Calculated properties

compound  space group  system  functional  remark  result
SiO2 layer on the (001) surface of silicon  -  O atom (bonded to 2 Si at 1.60 to 1.62 Å with an angle of 163°; 2.7 Å from the defect's centre; 3.8 Å into the amorphous SiO2 from the interface) at a Si dangling bond (backed by three O) with added CH3 (charge 0; 2.8 Å into the amorphous SiO2 from the interface) in a stack  r²SCAN ΔSCF on HSE06 geometries  atoms' shifts narrowly missed their lab check; one small model of the interface  O 1s core-level shift (CLS) referenced to the same atom in the defect-free cell -0.20 eV
Hf0.5Zr0.5O2 on Si(001) with an interfacial SiO2 layer  -  O atom (bonded to 1 H at 0.98 Å, 2 Hf at 2.19 to 2.48 Å and 1 Zr at 2.32 Å; bonded to the added H; 2.1 Å into the amorphous Hf0.5Zr0.5O2 from the SiO2/Hf0.5Zr0.5O2 interface nearest the channel's lower face) at interstitial H (charge +1; 1.4 Å into the amorphous Hf0.5Zr0.5O2 from the SiO2/Hf0.5Zr0.5O2 interface nearest the channel's lower face) in a stack  PBEsol ΔSCF on HSE06 geometries  atoms' shifts narrowly missed their lab check; one small model of the interface; a final state kept from drawing electrons into an empty level; without the defect, a final state kept from drawing electrons into an empty level  O 1s core-level shift (CLS) referenced to the same atom in the defect-free cell 1.70 eV; ΔEB^initial(O 1s) vs. the same atom without the defect 0.88 eV; O 1s ΔBE, final-state part (with defect minus without, same atom) 0.82 eV
all-amorphous Al2O3-on-InGaZnO4 stack  -  O atom (bonded to 3 Al at 1.81 to 1.98 Å; 4.8 Å from the defect's centre; 1.0 Å into the amorphous Al2O3 from the interface) at an O vacancy (charge 0; 2.0 Å into the amorphous Al2O3 from the interface) in a stack  r²SCAN ΔSCF on HSE06 geometries  atoms' shifts narrowly missed their lab check; one small model of the interface; includes a wider rearrangement of the stack  ΔBE(O 1s) vs. the interior mean of defect-free amorphous Al2O3 0.58 eV
adsorbate-free hexagonal La2O3(0001)  -  surface O atom (bonded to 4 La; 1.3 Å below the adsorbate-free surface's top heavy atom; one of 2 alike) beside reacted Si2Cl6 (split into Cl4Si2 (on La and O) and 2 × Cl (on La)), adsorbate coverage of 0.83 per nm²  PBEsol ΔSCF on r²SCAN+rVV10 geometries  its lab check passed, but had no case like this; the substrate's O line converged slowly; other products may be lower; a little less sure, as it converged slowly  O 1s relative binding energy (substrate line set to zero) -0.21 eV
monoclinic hafnium dioxide  P2_1/c  F at an interstitial site complexed with a Ti-for-Hf substitution (F_i–Ti_Hf), charge -1, atom: O with 3 Hf at 2.10 to 2.19 Å and 1 Ti at 2.49 Å, 2.5 Å from the defect  HSE06 ΔSCF on r²SCAN geometries  such values missed their lab check  O 1s core-level shift relative to the same site in the perfect crystal -0.57 eV; O 1s XPS chemical shift vs. the mean of all oxygen sites in the defect-free crystal -0.31 eV
hydroxylated α-Al2O3(0001) surface with 15.3 bridging OH groups per nm²  -  O atom (bonded to C and Zr; one of 4 alike) of intact adsorbed Zr(OMe)4, adsorbate coverage of 0.73 per nm²  HSE06 ΔSCF on r²SCAN+rVV10 geometries  not checked against measurements  core-level O 1s binding-energy shift (relative to O bonded to C and Zr in gaseous Zr(OMe)4) -2.07 eV
amorphous Ga-Zn mixed oxide with a molar Ga-to-Zn ratio of 1:1  -  O atom (of those within 4 Å) whose 1s level changes most at an O vacancy (charge 0)  r²SCAN ΔSCF  not checked against measurements; a learned potential made the glass; some sites include a lasting rearrangement of the glass  average O 1s binding energy shift of the 4 O atoms coordinated by 3 Ga, with respect to the O average in the defect-free film 0.21 eV; site-averaged oxygen 1s core-electron binding energy shift (ΔCEBE) for the 6 sites bonded to 1 gallium and 2 zinc atoms, relative to the oxygen mean in the defect-free film -0.59 eV; site-averaged oxygen 1s core-electron binding energy shift (ΔCEBE) for the 5 sites bonded to 1 gallium and 3 zinc atoms, relative to the oxygen mean in the defect-free film -0.14 eV
α-cristobalite SiO2(101) with 2.4 OSiMe3 and 2.4 OH per nm²  -  O atom (in a molecule with no bond to the surface; bonded to H and C; accepting an H bond from O, donating an H bond to O) of intact adsorbed BuOH, coverage 0.61 per nm²  PBEsol ΔSCF on r²SCAN+rVV10 geometries  not checked against measurements; one of several forms of this termination  core-level O 1s binding-energy shift (relative to O bonded to H and C in gaseous BuOH) -1.22 eV
amorphous In-Zn mixed oxide with a molar In-to-Zn ratio of 1:1  -  O atom (neighbours Zn at 1.93 Å (which has 4 O), Zn at 1.97 Å (4 O), In at 2.11 Å (6 O), Zn at 2.11 Å (4 O)), sample 5, generated by quenching, no defect introduced  HSE06 ΔSCF on r²SCAN geometries  not checked against measurements; a learned potential made the glass  XPS chemical shift ΔEb of the O 1s level relative to its mean in the defect-free film 0.08 eV
zircon-type ZrSiO4  -  P-for-Si substitution complexed with a La-for-Zr substitution (P_Si–La_Zr), charge -2, atom: O with 1 P at 1.57 Å, 1 Zr at 2.25 Å and 1 La at 2.35 Å, 1.5 Å from the defect  HSE06 ΔSCF on r²SCAN geometries  such values missed their lab check  O 1s core-level shift (CLS) referenced to the ideal bulk crystal -0.49 eV
all-amorphous Al2O3-on-InGaZn4O7 stack  -  O atom (bonded to 3 Al at 1.73 to 2.01 Å; 1.4 Å from the defect's centre; 2.3 Å into the amorphous Al2O3 from the interface) at an O vacancy with added 2 H (charge +2; 1.4 Å into the amorphous Al2O3 from the interface) in a stack  PBEsol ΔSCF on HSE06 geometries  atoms' shifts narrowly missed their lab check; one small model of the interface; includes a wider rearrangement of the stack  ΔBE(O 1s) vs. the interior mean of defect-free amorphous Al2O3 0.54 eV; initial-state contribution to the O 1s core-level shift relative to the mean line position inside defect-free amorphous Al2O3 0.65 eV; final-state contribution to the O 1s core-level shift relative to the mean line inside defect-free amorphous Al2O3 -0.11 eV
monoclinic HfO2(001) on amorphous SiO2  -  O atom (bonded to 1 Si at 1.69 Å and 2 Hf at 2.14 to 2.19 Å; 2.7 Å from the defect's centre; 0.1 Å into the monoclinic HfO2 from the interface) at an O vacancy with added N (charge -1; 0.3 Å into the monoclinic HfO2 from the interface) in a stack  HSE06 ΔSCF  atoms' shifts narrowly missed their lab check; one small model of the interface  O 1s XPS chemical shift from the mean line inside the monoclinic HfO2 layer of the defect-free stack 0.48 eV
o-phase Hf0.5Zr0.5O2(100) on an amorphous SiO2 layer  -  O atom (bonded to 1 Si at 1.60 Å and 1 Hf at 2.03 Å with an angle of 100°; 4.4 Å from the defect's centre; 0.7 Å into the amorphous SiO2 from the interface) at an O vacancy (charge 0; 0.6 Å into the amorphous SiO2 from the interface) in a stack  PBEsol ΔSCF on HSE06 geometries  atoms' shifts narrowly missed their lab check; one small model of the interface; the alloy is an ordered stand-in; includes a wider rearrangement of the stack; includes this model's interface dipole  oxygen 1s binding-energy shift relative to the mean line inside defect-free orthorhombic Hf0.5Zr0.5O2 -0.28 eV; initial-state part of the O 1s shift relative to the mean line inside the orthorhombic Hf0.5Zr0.5O2 without the defect -0.97 eV; final-state contribution to the O 1s core-level shift relative to the average line inside defect-free orthorhombic Hf0.5Zr0.5O2 0.69 eV
amorphous In2O3  -  O atom (neighbours In at 2.07 Å (which has 4 O), In at 2.14 Å (5 O), In at 2.19 Å (6 O), In at 2.25 Å (5 O); 2.76 Å from the defect) at interstitial H (charge -1; as H on metal; nearest metals In at 1.9 Å, In at 2.8 Å, In at 2.8 Å, In at 3.1 Å and In at 3.5 Å)  LAK ΔSCF on r²SCAN geometries  not checked against measurements; a learned potential made the glass; usually not the lowest form at this charge; without the cell's charged background, about 0.2 eV higher per unit of positive charge  XPS chemical shift ΔEb of the O 1s level relative to its mean in the defect-free film 0.35 eV
amorphous multicomponent oxide with In, Ga and Zn cations in a mole ratio of 3:2:1  -  O atom (neighbours Ga at 1.82 Å (which has 4 O), In at 2.13 Å (6 O), In at 2.19 Å (6 O); 3.36 Å from the defect) at an O vacancy (charge +2; the missing O was bonded to 1 In and 2 Ga; nearest metals In at 2.3 Å, Ga at 2.3 Å, Ga at 2.4 Å, In at 2.9 Å and In at 3.4 Å)  HSE06 ΔSCF on r²SCAN geometries  not checked against measurements; a learned potential made the glass; includes a lasting rearrangement of the glass; without the cell's charged background, about 0.2 eV higher per unit of positive charge  XPS chemical shift ΔEb of the O 1s level relative to its mean in the defect-free film -0.13 eV
c-boron nitride  -  Si-for-B substitution complexed with an O-for-N substitution (Si_B–O_N), charge 0, atom: O with 2 B at 1.44 Å and 1 Si at 1.68 Å, part of the defect  HSE06 ΔSCF on r²SCAN geometries  such values missed their lab check  O 1s core-level binding energy shift relative to substitutional O on the N site in charge state +1 -2.38 eV